With HSE06 ΔSCF on r²SCAN+rVV10 geometries, we obtain for a Hf atom (in C6H16HfN2; bonded to 2 N, and to 3 O of the surface) of the adsorbed product of the step O-H* + O-Hf(NEtMe)3* → (O)2Hf(NEtMe)2* + HNEtMe (earlier: Hf(NEtMe)4 binds at O-H and loses NEtMe as HNEtMe) on a-Ta₂O₅ (4.7 OH/nm²) (surface coverage 0.79 nm⁻²) (remark: its lab check passed, but had no case like this; one small patch, and a learned potential made the glass; the surface is metastable, as it has a lower form; its calibration, in a metal, may not carry over; the product may have lower forms; less sure for a transition metal in a compound) an E_B(Hf 4f7/2) (adsorbate-free surface E_vac = 0, calibrated to one experimental line) of 20.42 eV.

With r²SCAN+rVV10//rev-vdW-DF2, we obtain for the loss of one Cl atom from adsorbed Al(C₂H₅)₂Cl to the Al/Ru-terminated RuAl(110) surface, leaving Al(C₂H₅)₂* and Cl* (remark: the same calculation in rev-vdW-DF2 missed its lab check; the slab's lower magnetic state isn't used) a reaction barrier measured from the adsorbed reactant of 0.34 eV and an E_TS − E(gas-phase reactant) of -2.38 eV.

With ωB97M-V/SMD//B3LYP-D4, we obtain for the third transition state in the aqueous cleavage of the Si-Si bond of SiH2-Si on an edge of a ten-atom cage cut from silicon and capped with H, as on a (100) face (a cluster model of silicon) by HF (3 further explicit waters, etchant at 1 mol/L, associative path; at this point: H transfer) a Wiberg bond index of the Si–Si bond to the leaving group of 0.05, an IAO partial charge of the central Si of 0.90 e and an IAO charge q(Si) of the leaving atom of -0.21 e.

Calculations on calcium incorporated on the yttrium sublattice neighboring germanium incorporated on the yttrium sublattice in cubic yttrium sesquioxide (most stable geometry for each charge state) with DD-r²SCAN (remark: the supercell may bias an open shell's anisotropy; not checked against measurements) yield a biaxial strain coefficient of the defect formation energy ((001) plane, tensile positive), lowest value over all orientations, charge state +2, Fermi energy at the valence-band edge of 3 meV/%, an upper bound over defect orientations of the formation energy change per unit tensile biaxial strain in the (001) plane, charge +2, Fermi level at VBM of 67 meV/%, a strain sensitivity of the defect formation energy under [110] uniaxial tensile stress, signed minimum over orientations (q = +2, Fermi level at VBM) of 0 meV/% and a maximum strain derivative of the defect formation energy over orientations, uniaxial tension along [110], charge state +2, Fermi level at the VBM of 32 meV/%.

With ωB97M-V/SMD//B3LYP-D4, we obtain for the aqueous cleavage of the Si-N bond of SiH(OH)2-NHSiH3 (a cluster model of silicon nitride) by H2F3⁻ (3 further explicit waters, etchant at 1 mol/L, associative path) (remark: this method missed its lab check) an E_elec(RC) rel. to isolated reactants of -47.5 kJ/mol, an electronic energy of the first saddle point (Si–F bond making with H transfer) relative to the separated-reactant asymptote of -24.1 kJ/mol, an E_el(adduct intermediate) − E_el(separated reactants) of -93.4 kJ/mol, a ΔE_elec of the Si–N bond-breaking transition state TS2 vs. separated reactants of -89.9 kJ/mol and an E_elec(PC) rel. to isolated reactants of -110.4 kJ/mol.

Calculations on interstitial nitrogen in rhombohedral dibismuth triselenide with r²SCAN+rVV10 with HSE06 band edges (remark: a lower state may be missing; spin-orbit coupling matters here, and is left out; a charge may not be stable; this method missed its lab check) yield a (2+/+) CTL above the VBM of 0.24 eV and a (2+/+) CTL below the CBM of 0.56 eV.

Calculations on the reaction Si-H + HBr → Si-Br + H2 of one molecule with one Si-H bond in hydrogenated amorphous silicon, with 10% H (modelled as H12Si108) (at one 1.49 Å bond picked for a low transition state, with the attacked Si bonded to H at 1.49, Si at 2.37, Si at 2.42 and Si at 2.48 Å, and the leaving H to 1 Si) with PBE0-D3(BJ) on r²SCAN+rVV10 geometries (remark: barely checked against measurements; a learned potential made the glass; other bonds change too; some cells of the glass have a lower form; probably about 0.2 eV too low, to judge by coupled cluster on molecules; the highest of 3 saddles; a higher saddle may lie on the way; the gap nearly closes, so one determinant may be unreliable) yield an energy of the transition state with respect to the separated reactants (free molecule and glass) of 0.15 eV.

With DFT-r2SCAN, we obtain for a free-standing 1.08 nm thick (0001) film of Os [P63/mmc] (5 atomic layers, with 7.7 N atoms/nm² adsorbed in an ordered layer on the top face) a DOS at E_F per conductor atom of 0.774 states/(eV atom).

Calculations on Te on O's site in α-quartz SiO2 [P3221] (charge +1, spin 1/2, about C1 symmetry, nucleus: O with 2 Si at 1.60 to 1.62 Å, 3.07 Å from the atom with the most spin) with DD-PBE0 on HSE06 geometries yield a ¹⁷O hyperfine coupling (A_xx + A_yy + A_zz)/3 of -6.25 MHz, an electron–nuclear dipolar coupling constant T for ¹⁷O (A∥ = A_iso + 2T) of -2.95 MHz, a ¹⁷O C_Q of -5.09 MHz and a Voronoi spin population of the atom of 0.021 electrons.

Calculations on Ru substituting for Al at the Σ5 (210)[001] symmetric tilt grain boundary in NiAl with the CsCl structure (0.73 nm² per solute atom) with RPBE (remark: not checked against measurements) yield a Rice-Wang embrittlement energy per solute atom, signed negative for embrittlers and positive for cohesion enhancers, solute at its lowest-energy site on either fracture surface of 0.76 eV.

Calculations on vanadium (V, which isn't a vacancy) on Ta's site next to a vacancy of Ta in θ-TaN [P-6m2] (in the lowest form on its migration path) with DFT-PBEsol (remark: not checked against measurements) yield a lowest eigenvalue of the elastic dipole tensor (positive for lattice expansion) of -32.0 eV, an intermediate principal elastic dipole component (sign convention: positive = expansive) of -11.5 eV and a largest eigenvalue of the defect force-dipole tensor (positive when the defect expands the lattice) of -8.0 eV.

Calculations on a bilayer of GaSe-type Ga2SSe (S-Ga-Ga-Se from the bottom) on SnS2 in AbC CbbC stacking (stacking notation starts at the bottom, capitals mark anions, common in-plane lattice imposed on the layers) with optB86b-vdW (remark: not checked against measurements) yield a dipole potential step (upper vacuum relative to lower vacuum) of 296.1 mV.

Calculations on S on P's site next to a vacancy of Ga in zinc-blende GaP [F-43m] (charge -1, spin 1/2, about Cs symmetry, nucleus: P with 4 Ga at 2.36 to 2.38 Å, 3.97 Å from the atom with the most spin, mean of 2 alike) with DFT-HSE06 yield a Voronoi spin population of the atom of 0.020 electrons, a spin-up minus spin-down s occupation in the atom's PAW sphere of 0.001 electrons and an atomic p spin population ρ_p (PAW sphere) of 0.013 electrons.

Calculations on aqueous [Hf(C7H4O3)(OH)2(H2O)3] (distorted capped trigonal prismatic, singlet, ligand bound by 1 carboxyl O and 1 phenolic O; ligand, in any protonation state: salicylate) with ωB97M-V/SMD//B3LYP-D4 with no outer waters yield a WBO(Hf–O, ligand phenolic) of 0.59, a Hf-O(carboxyl) bond order (Wiberg) of 0.55, a Hf–OH Wiberg bond index (min) of 0.73, a maximum Hf–OH Wiberg bond index of 0.82, a smallest Hf–O(water) Wiberg bond index (WBI) of 0.29 and a largest Wiberg index between hafnium and any aqua ligand of 0.32.

Calculations on 2H-MoTe2 (P63/mmc) with Sb on 1% of the Te sites (2.6×10²⁰ cm⁻³) (bulk layered crystal, periodic array of neutral dopants, at the undoped r2SCAN+rVV10 lattice, no spin-orbit coupling) with r²SCAN on r²SCAN+rVV10 geometries (remark: not checked against measurements) yield a separation of the K conduction valley above the conduction band edge in the pristine host of 0.138 eV, a change on doping in the energy of the conduction valley at K relative to the band edge of -0.001 eV, a depth of the valence valley at K below the valence band edge in the undoped host of 0.071 eV and a shift on doping of the K hole-valley depth below the valence band maximum of 0.000 eV.

With r²SCAN+rVV10, we obtain for lutetium-doped wurtzite GaN (33.3% of cation sites) ((0001) film biaxially strained by -2%, one Ga₃₂Lu₁₆N₄₈ SQS, P reversal in 48 f.u., lowest path found, path unconstrained) (remark: not checked against measurements) an energy barrier for polarization reversal of 77.0 meV per formula unit.

With ωB97X-D3(BJ), we obtain for the reactant complex of the gas-phase abstraction WH2Cp2 + Br → WHCp2 + HBr (multiplicity = 2) a ΔS with respect to the free reactants at 298 K and 1 bar of -112.3 J/(mol K), a length of the additional W-Br bond between the two reactants of 3.17 Å, a Mayer bond order of the additional W–Br bond between the two reactants of 0.56, a net Hirshfeld charge on the first reactant moiety of 0.47 e and an excess of spin-up over spin-down electrons on the first reactant's atoms of 0.74.

Calculations on lanthanum incorporated on the zirconium sublattice neighboring nitrogen incorporated on the oxygen sublattice in monoclinic zirconium(IV) oxide [P2₁/c, #14] (charge -1, spin 1/2, on the O site with 4 Zr at a mean 2.21 Å, about C1 symmetry, nucleus: Zr with 6 O at 2.06 to 2.26 Å and 1 N at 2.28 Å, 2.28 Å from the atom with the most spin) with DFT-HSE06 (remark: this charge is never the stable one; the isotropic part is numerically unsure by about 3 MHz; the isotropic part lacks core polarization) yield an isotropic ⁹¹Zr HFCC of 10.4 MHz.

With DFT-PBEsol, we obtain for S diffusion along the coincidence interface of Cu(111) with N-terminated WC-type TaN(0001) (near-coincidence 4:3 cell, rotated through 30°, TaN layer under -0.6% and -0.6% in-plane strain) (remark: the same calculation in r2SCAN missed its lab check; an idealized interface) a Q along [1̄01] (formation + migration) of 1.15 eV, a Q along [12̄1] (formation + migration) of 1.15 eV, an activation energy in the easiest direction minus the bulk value of -0.46 eV and an effective boundary activation energy with segregation, Q_gb + E_seg, minus the bulk activation energy (lowest-Q direction) of -0.62 eV.

Calculations on an O atom (bonded to 4 Zn; 3.35 Å from the defect) at an O vacancy holding one H (charge +1; as H on metal; the missing O was bonded to 3 In and 1 Zn; nearest metals In at 2.0 Å, In at 2.1 Å, Zn at 2.5 Å, In at 2.6 Å and Zn at 3.2 Å) in amorphous In-Ga-Zn-O (In:Ga:Zn = 2:1:3) with LAK on r²SCAN geometries (remark: such values missed their lab check; a learned potential made the glass) yield a ¹⁷O QCC (C_Q) of 1.59 MHz.

With DFT-r2SCAN, we obtain for a Zn atom (with a share of the trapped electrons; neighbours O at 2.03, 2.09 and 2.36 Å; nearest metal Zn at 2.40 Å; 2.82 Å from the defect) at an O vacancy holding one H (charge -1; as H on metal; the missing O was bonded to 2 Ga and 2 Zn; nearest metals Ga at 1.7 Å, Zn at 2.1 Å, Ga at 2.3 Å, Zn at 2.4 Å and Zn at 2.8 Å) in amorphous Ga-Zn oxide (Ga:Zn = 1:1) (remark: not checked against measurements; a learned potential made the glass; it may ionize in a larger cell; metals trap two of the electrons; without the cell's charged background, about 0.2 eV higher per unit of positive charge; with the core hole its sign may differ) a Zn 1s XPS binding energy shift (initial-state approximation) referenced to the mean of all Zn sites in the defect-free film of 0.69 eV and a defect-induced initial-state shift in the Zn 1s binding energy of the same atom of 0.41 eV.

With r²SCAN on HSE06 geometries, we obtain for calcium incorporated on the aluminum sublattice neighboring magnesium incorporated on the aluminum sublattice in α-aluminum(III) oxide (charge -1, spin 1/2, about C1 symmetry, nucleus: O with 4 Al at 1.86 to 1.98 Å, 4.93 Å from the atom with the most spin) (remark: in a test radical the isotropic part was over 25% off the all-electron value) a ¹⁷O hyperfine coupling (A_xx + A_yy + A_zz)/3 of -4.42 MHz and an electron–nuclear dipolar coupling constant T for ¹⁷O (A∥ = A_iso + 2T) of -4.06 MHz.

Calculations on osmium incorporated on the zinc sublattice in zinc monoxide (overall spin moment 1 μB when the defect charge is +3, 0 μB when it is +2) with DFT-HSE06 (remark: such values missed their lab check) yield a lattice relaxation energy in charge state +3, starting from the relaxed structure of charge state +2 of 0.83 eV, an electron–phonon coupling strength (Huang–Rhys factor) in charge state +3, from the geometry of charge state +2 of 23, a ħω_eff, charge state q = +3, along the +3/+2 configuration coordinate of 31 meV, a lattice relaxation energy in charge state +2, starting from the relaxed structure of charge state +3 of 0.88 eV, an electron–phonon coupling strength (Huang–Rhys factor) in charge state +2, from the geometry of charge state +3 of 24 and a ħω_eff, charge state q = +2, along the +3/+2 configuration coordinate of 32 meV.

Calculations on GaN(10-10), with one NH2 on each top Ga and one H on each top N, after replacing 6.1 NH2 per nm² by Br (0.99 nm² cell) with r²SCAN+rVV10 yield a number of cleaved back bonds in the supercell of 0.

Calculations on silver incorporated on the carbon sublattice in columbium carbide [Fm3̄m, #225] with DFT-r2SCAN (remark: not checked against measurements) yield a dissolution energy of Ag with bulk Ag and diamond as reference states of 4.85 eV.

With DFT-HSE06, we obtain for a nitrogen antisite on the boron site neighboring a nitrogen antisite on the boron site in hexagonal boron nitride (at the measured lattice, charge -1, spin 1/2, about C1 symmetry, nucleus: N with 2 N at 1.42 Å, part of the defect and with the most spin) (remark: a lower, rearranged state exists) a smallest-magnitude principal value of the ¹⁴N hyperfine tensor of 13.5 MHz, a nitrogen-14 hyperfine interaction tensor eigenvalue with the middle absolute value of 14.7 MHz, a largest-magnitude principal component of the nitrogen-14 hyperfine interaction of 120 MHz and a part of the ¹⁴N hyperfine constant a_iso due to core-electron spin polarization of -35.1 MHz.

Calculations on zirconium incorporated on the lead sublattice in galena (lead monosulfide) with HSE06 + a hydrogenic model with r²SCAN's band mass (remark: spin-orbit coupling matters here, and is left out; less sure for a partly filled d or f shell; this method missed its lab check) yield a (2+/+) CTL above the VBM of 0.80 eV, a (2+/+) CTL below the CBM of 0.00 eV, a (+/0) CTL above the VBM of 0.80 eV and a (+/0) CTL below the CBM of 0.00 eV.

With DFT-HSE06, we obtain for an O vacancy with added F near the interface of orthorhombic Hf0.5Zr0.5O2(100) on amorphous Al2O3 (0.0 Å into the amorphous Al2O3 from interface 1) (remark: one site in one model; not checked against measurements) a binding energy of F relative to a free F atom (positive if bound), charge state +1 before and after binding of 6.58 eV, a binding energy of F relative to a free F atom (positive if bound), charge state 0 before and after binding of 5.77 eV, a binding energy of F relative to a free F atom (positive if bound), charge state -1 before and after binding of 5.80 eV and a binding energy (positive if bound) relative to a free F atom (Fermi level at the CBM of orthorhombic Hf0.5Zr0.5O2) of 5.80 eV.

With transition-state theory on r²SCAN+rVV10, we obtain for a palladium adatom on magnesium (0001) (remark: this method missed its lab check on barriers) a k_hop per path along the easiest direction (T = 25 °C) of 8.1e+10 s⁻¹.

Calculations on a surface Al atom (bonded to 7 Al, and to Cl and Ta of the adsorbate; 0.3 Å above the adsorbate-free surface's top heavy atom) beside the adsorbed product of the step TaCl5 → TaCl4* + Cl* on bare Al(111) (coverage 0.91 per nm²) with PBEsol ΔSCF on r²SCAN+rVV10 geometries (remark: its lab check passed, but had no case like this; the product may have lower forms) yield a binding energy of the Al 2p3/2 photoemission line (zero at the Fermi level, calibrated using one measured line) of 73.17 eV and an Al 2p3/2 core-level shift with respect to the substrate line of 0.52 eV.

With DFT-r2SCAN, we obtain for an O atom (bonded to 3 In and 1 Zn; 2.74 Å from the defect) at an O vacancy (charge +2; the missing O was bonded to 1 In and 3 Zn; nearest metals Zn at 2.3 Å, In at 2.3 Å, Zn at 2.6 Å, Zn at 2.7 Å and Zn at 2.7 Å) in In-Zn-O in the amorphous phase (In:Zn at. ratio 1:3) (remark: such values missed their lab check; a learned potential made the glass) a ¹⁷O QCC (C_Q) of 1.83 MHz and an EFG asymmetry parameter η of 0.37.

Calculations on rutile GeO₂:Ta (P42/mnm) with Ta_Ge on 6.25% of Ge sites, 2.2×10²¹ cm⁻³ (periodically repeated neutral dopants, lattice constants fixed at the undoped r2SCAN values, no SOC) with TASK on r²SCAN geometries (remark: not checked against measurements) yield a projection of the CBM state onto Ta of 1.3 % and a conduction band edge spin splitting (minority minus majority) of 0.027 eV.